Al2 Ba2 Cd3 Si2 Zn1 (C2, No. 5); DFT-r2SCAN; cell volume per atom 23.9 Å3/atom
barium orthogermanate (Fddd, No. 70); DFT-PBEsol; effective mass of electrons 0.39 m₀
Ag2 Al3 Cu1 (Cmmm, No. 65), at the lattice parameters of Ru2CuAl3; DFT-HSE06; mean density of states in a window of roughly ±0.2 eV centred on E_F 0.221 states/eV per atom
HfCo3Al2 (P4/mmm); DFT-r2SCAN; calculated energy gap 0.00 eV
Al1 H5 Li2 (P4/mmm, No. 123); SCAN (remark: doubtful: it includes the strain energy of another functional's geometry); E_form -0.16 eV atom⁻¹
Ag2 Ga2 S3 Te1 (C2, No. 5), (001) plane strained biaxially by -3%; DFT-r2SCAN; cell volume per atom 22.9 Å3/atom
Br5 Cl1 Ga1 Ge1 Rb1 (P1, No. 1); DFT-HSE06 (remark: doubtful: it includes the strain energy of another functional's geometry); enthalpy of mixing ΔH_mix from the P312 end members RbGaGeBr6 and RbGaGeCl6 0.001 meV atom⁻¹
Ga1 Ir7 (Fm-3m, No. 225); r2SCAN+SOC; calculated energy gap 0.00 eV
Cr7 Mn1 (I4/mmm, No. 139); PBEsol+SOC (remark: doubtful: the run may have ended in a false, metastable or unconverged electronic or spin state); mean density of states in a window of roughly ±0.2 eV centred on E_F 1.214 states/eV per atom; max. atomic spin moment m_s 0.016 μB
ZrSn2S5Se (P3m1); HSE06+D3(BJ); E_form -1.00 eV atom⁻¹
BAl4As4Sb (I-4m2), +4.5% shear strain between [100] and [001]; DFT-PBEsol; wavenumber of the lowest-lying optical phonon at the Brillouin zone centre (negative if imaginary) 52.56 cm-1
Bi1 Cd1 P1 Si1 (I2_12_12_1, No. 24), uniaxial strain ∥ [010]: +1.2%; AM05; cell volume per atom 26.4 Å3/atom
B2 Mg1 S6 Sr2 (C2/m, No. 12); PET-MAD-S 1.6 (machine-learned potential); E_form -1.45 eV atom⁻¹
Cd2 Mg3 S3 Se2 (R3m, No. 160); Hartree-Fock; calculated energy gap 8.32 eV
Nb2CuAg3 (P-6m2); DFT-HSE06; bulk elastic modulus 140 GPa
FeB-type TiSi (Pnma), +1% biaxial strain in the (001) plane, other dimensions held; SevenNet-l3i5 (machine-learned potential) (remark: without LO-TO splitting); ω_max(Γ) 422 cm-1